Computed values

According to ωB97M-V/SMD//B3LYP-D4, TS2 of the aqueous In(OH)2(H2O)-PH2 + H2O reaction (In–P cleavage, cluster model of InP) (no further explicit waters, etchant at 1 mol/L, hydrolysis; at this point: In-P breaks) has a In-P Wiberg bond order (bond to the leaving group) of 0.08, an intrinsic atomic orbital charge on the central In of 1.61 e and an intrinsic atomic orbital charge on the leaving P of 0.06 e.